film of lanthanum monosulfide (100) on lanthanum oxytelluride (103) by r²SCAN+rVV10 with HSE06 band edges (remark: this method failed a lab check: a barrier's change between two metals on one substrate) -> electron injection barrier 0.646 eV, hole injection barrier 1.97 eV
aluminum oxychloride/WSi₂N₄ vdW heterojunction by r²SCAN+rVV10 with HSE06 band edges (remark: this method failed a lab check: barrier for holes) -> band offset VBM(WSi₂N₄) − VBM(AlOCl) 3.26 eV
gadolinium tantalate (111̄) on hexagonal zinc sulfide (101̄0) [4H polytype] by r²SCAN+rVV10 -> work of separation 0.781 J/m2, d_min (film–substrate) 1.94 Å, dipole-induced potential shift at the interface -0.750 eV
I4/mmm MoSi2(001) on P63mc GaN(10-10) by r²SCAN+rVV10 (remark: this method failed a lab check: work of separation) -> work of separation 2.80 J/m2
zinc oxide (0001)A/Ag₂GeS₃(010) heterojunction by r²SCAN+rVV10 with HSE06 band edges -> band offset VBM(ZnO) − VBM(Ag₂GeS₃) -1.47 eV, band offset CBM(ZnO) − CBM(Ag₂GeS₃) -0.571 eV
Hf (space group Fm-3m) by r2SCAN -> bulk modulus B0 103 GPa; vs observed: Hf (hcp, P63/mmc): bulk modulus = 109 GPa
TiW(100) [bcc (100)] on CaPtO₃(001) by r²SCAN+rVV10 -> d_min (film–substrate) 1.89 Å
film of platinum(100) on ruthenium ditelluride (100) by r²SCAN+rVV10 with HSE06 band edges (remark: this method failed a lab check: a barrier's change between two metals on one substrate) -> electron injection barrier -0.287 eV, hole injection barrier 0.987 eV